bare MgO(100) surface, ordered monolayer of the phosphonic acid C4H11O3P (R-PO(OH)2 → RPO3H* + H*, R = butyl, H* on a surface anion), 3.25 molecules/nm², 2 per cell
functional: optB88-vdW on rev-vdW-DF2 geometries
remark: not checked against measurements
reaction energy per molecule relative to the uncoated surface and gas-phase molecules (negative = favorable): -2.83 eV

Pt(111) (clean surface), ordered monolayer of the alkyne C10H18 (R-C≡CH → RCC* + ½ H2, R = octyl), 5 molecules/nm², 1 per cell
functional: r2SCAN+rVV10 on rev-vdW-DF2 geometries
remark: not checked against measurements
reaction energy per molecule relative to the uncoated surface and gas-phase molecules (negative = favorable): -2.12 eV
work function of the unfunctionalized surface: 5.84 eV

bare tetragonal SrTiO3(001), TiO2-ended, ordered monolayer of the phosphonic acid C18H39O3P (R-PO(OH)2 → RPO3H* + H*, R = octadecyl, H* on a surface anion), 4.95 molecules/nm², 3 per cell
functional: r2SCAN+rVV10 on rev-vdW-DF2 geometries
remark: not checked against measurements
reaction energy per molecule relative to the uncoated surface and gas-phase molecules (negative = favorable): -4.15 eV

Ir(111) (clean surface), ordered monolayer of the thiol C11H24S (R-SH → RS* + ½ H2, R = undecyl), 5.24 molecules/nm², 1 per cell
functional: BEEF-vdW on rev-vdW-DF2 geometries
remark: not checked against measurements; a thicker slab probably binds a little more strongly
reaction energy per molecule relative to the uncoated surface and gas-phase molecules (negative = favorable): -2.03 eV

bare NiAl(110), ordered monolayer of the amine C6H7N (R-NH2 → RNH2*, R = phenyl), 3.46 molecules per nm², 2 per cell
functional: BEEF-vdW on rev-vdW-DF2 geometries
remark: not checked against measurements
reaction energy per molecule relative to the uncoated surface and gas-phase molecules (negative = favorable): -0.68 eV
work function of the unfunctionalized surface: 4.91 eV

bare Cu(100), ordered monolayer of the carboxylic acid C7H5F9O2 (R-COOH → RCOO* + ½ H2, R = 1H,1H,2H,2H-perfluorohexyl), 2.25 molecules per nm², 1 per cell
functional: optB88-vdW on rev-vdW-DF2 geometries
remark: not checked against measurements
reaction energy per molecule relative to the uncoated surface and gas-phase molecules (negative = favorable): -1.64 eV

Ru(0001) (clean surface), ordered monolayer of the amine C10H6F17N (R-NH2 → RNH2*, R = 1H,1H,2H,2H-perfluorodecyl), 3.17 molecules/nm², 2 per cell
functional: optB88-vdW on rev-vdW-DF2 geometries
remark: not checked against measurements
reaction energy per molecule relative to the uncoated surface and gas-phase molecules (negative = favorable): -2.26 eV

bare GaN(10-10), ordered monolayer of the carboxylic acid C3H6O2 (R-COOH → RCOO* + H*, R = ethyl, H* on a surface anion), 2.43 molecules per nm², 2 per cell
functional: rev-vdW-DF2
remark: not checked against measurements
reaction energy per molecule relative to the uncoated surface and gas-phase molecules (negative = favorable): -3.52 eV
reaction energy per unit area relative to the uncoated surface and gas-phase molecules (negative = favorable): -8.6 eV/nm²